Crystal	System	Method	Remark	Log10 of the equilibrium fractional coverage by the intact molecule, ignoring reactions (250 °C)
methylated a-SiO2 (SiOCH model) with 2.8 Si-CH3 and 1.4 OH per nm²	RuO4 adsorbed on a full inhibitor layer of bis(dimethylamino)dimethylsilane (bound by SiMe2(NMe2)2 + H* → SiC4H12N* + C2H7N; 0.7 per nm²), at a gas pressure of 10 Pa, in a 1.45 nm² simulation cell	transition-state theory on HSE06-D3(BJ)//r²SCAN+rVV10	not checked against measurements; one patch of a glass that a learned potential made; the slab may have a lower form; with estimated vibrations	-7.6